crystal & symmetry & case & method & remark & result \\
\hline
Sc4O & Pm-3m & - & DFT-PBEsol & doubtful & mean density of states in a window of roughly ±0.2 eV centred on E$_F$ 1.623 states/eV per atom \\
NiAs-type PtSn & - & under biaxial strain of +1.6% in the (11$\bar{2}$0) plane, other dimensions fixed & DFT-PBEsol & - & mean density of states in a window of roughly ±0.2 eV centred on E$_F$ 0.387 states/eV per atom; average Fermi velocity 9.324 10⁵ m/s; E$_{strain}$ 10.50 meV atom⁻¹; direction-averaged in-plane stress σ$_{ip}$ (positive for tension) 4.996 GPa \\
Ti$_3$Te$_4$ & R$\bar{3}$m & - & rVV10 & - & mean density of states in a window of roughly ±0.2 eV centred on E$_F$ 1.145 states/eV per atom; spin polarization around the Fermi energy 71.24 %; G$_{Hill}$ 13.55 GPa; isotropic Young's modulus in the Voigt–Reuss–Hill (VRH) scheme 36.05 GPa; elastic stiffness constant C$_{11}$ 65.58 GPa; elastic stiffness constant C$_{12}$ 14.86 GPa \\
LaGeS & P4/nmm & - & LDA (VWN) & - & mean density of states in a window of roughly ±0.2 eV centred on E$_F$ 0.477 states/eV per atom \\
CaNi2Cd & R-3m & on the lattice of BaNi2Cd & DFT-r2SCAN & - & mean density of states in a window of roughly ±0.2 eV centred on E$_F$ 0.684 states/eV per atom; average Fermi velocity 4.256 10⁵ m/s \\
InHgBi2Sb2 & Pm & - & HSE12 & - & mean density of states in a window of roughly ±0.2 eV centred on E$_F$ 0.389 states/eV per atom \\
Mg$_2$RuGa$_3$ & R$\bar{3}$m & biaxially strained by -2% in the (0001) plane & MS-PBEl & - & mean density of states in a window of roughly ±0.2 eV centred on E$_F$ 0.355 states/eV per atom; E$_{strain}$ 9.638 meV atom⁻¹; direction-averaged in-plane stress σ$_{ip}$ (positive for tension) -4.961 GPa \\
L12 CrPd$_3$ & - & - & SCAN+rVV10 & not the ground state & mean density of states in a window of roughly ±0.2 eV centred on E$_F$ 1.327 states/eV per atom; average Fermi velocity 2.808 10⁵ m/s; spin polarization around the Fermi energy 44.71 %; largest local spin magnetic moment μ$_{spin}$ 3.345 μB \\
WP2 & Cmc21 & -2% biaxial strain in the (100) plane & MS2 & - & mean density of states in a window of roughly ±0.2 eV centred on E$_F$ 0.191 states/eV per atom \\
MnNi$_5$ & Cmmm & - & DFT-r2SCAN & - & mean density of states in a window of roughly ±0.2 eV centred on E$_F$ 0.668 states/eV per atom; spin polarization around the Fermi energy -55.19 %; largest local spin magnetic moment μ$_{spin}$ 3.618 μB \\
BaCdAg$_2$Zn & F222 & - & DFT-r2SCAN & - & mean density of states in a window of roughly ±0.2 eV centred on E$_F$ 0.481 states/eV per atom \\
TaAlPt$_4$ & F$\bar{4}$3m & - & mBEEF & - & mean density of states in a window of roughly ±0.2 eV centred on E$_F$ 0.504 states/eV per atom \\
Ge$_2$O & P$\bar{3}$m1 & - & DFT-HSE06 & - & mean density of states in a window of roughly ±0.2 eV centred on E$_F$ 0.302 states/eV per atom; average Fermi velocity 11.30 10⁵ m/s \\
Zr$_2$Si$_3$C$_5$ & I$\bar{4}$m2 & at the lattice parameters of Ti$_2$Si$_3$C$_5$ & r2SCAN+rVV10 & - & mean density of states in a window of roughly ±0.2 eV centred on E$_F$ 0.089 states/eV per atom \\
IrPdCuGa & F-43m & - & DFT-PBEsol & - & mean density of states in a window of roughly ±0.2 eV centred on E$_F$ 0.360 states/eV per atom; average Fermi velocity 5.519 10⁵ m/s; G$_{Hill}$ 71.69 GPa; isotropic Young's modulus in the Voigt–Reuss–Hill (VRH) scheme 194.0 GPa; elastic stiffness constant C$_{11}$ 267.8 GPa; elastic stiffness constant C$_{12}$ 196.1 GPa \\
Au3In & I4/mmm & - & optB88-vdW & - & mean density of states in a window of roughly ±0.2 eV centred on E$_F$ 0.332 states/eV per atom \\